Simulation summary

NbMoC2 (space group P-62m) by LDA (remark: doubtful: it includes the strain energy of another functional's geometry) => ΔE_mix vs. P-6m2 MoC and P-6m2 NbC 16.32 meV/atom